When Mg incorporated on the Sn sublattice in ordered chalcopyrite ZnSnP2 (on 1 of 10 sublattice sites) is calculated with DFT-r2SCAN, the substitution energy is 0.77 eV.

When CdZn4S4Se [I-4m2] is calculated with DFT-HSE06, the calculated lowest direct band-gap energy E_dir is 2.652 eV.